Computed values

According to DFT-PBE, Ba2ZrTiO6 (No. 225) has a formation energy of -3.2 eV/atom.
According to PBE+U, HgMn5O8 (F-43m) has a formation energy of -1.8 eV/atom.
At the PET-OMat-S (machine-learned potential) level, ZrNiAuIn (No. 99) shows a formation energy of -0.3 eV/atom.
At the DFT-PBEsol level, ZrGe3O8 (No. 71) shows a formation energy of -2.1 eV/atom.
According to PBE+D3(BJ), ordered HfSe1.5Te0.5 (No. 164) has a formation energy of -1.2 eV/atom.
According to DFT-PBEsol, Ag4CuInSn2 (No. 6) (remark: doubtful: it includes the strain energy of another functional's geometry) has a formation energy of 0.0 eV/atom.
According to MACE-MPA-0 (machine-learned potential), Mg2HgIn2Ga (No. 6) has a formation energy of -0.1 eV/atom.
At the DFT (r2SCAN) level, ordered WSi0.5Ge0.5 (No. 12) shows a formation energy of 0.4 eV/atom.
At the DFT (LDA) level, Cu4AlVO8 (No. 10) (remark: doubtful: it includes the strain energy of another functional's geometry) shows a formation energy of -1.6 eV/atom.
At the DFT-PBE level, ordered In0.5Al0.5Bi (No. 166) (remark: doubtful: it includes the strain energy of another functional's geometry) shows a formation energy of 0.1 eV/atom.
According to DFT-PBEsol, Co3Pd3In2Sn2 (Pmm2) has a formation energy of -0.1 eV/atom.
At the optB88-vdW level, La2TiFeO6 (No. 123) (remark: doubtful: it includes the strain energy of another functional's geometry) shows a formation energy of -3.3 eV/atom.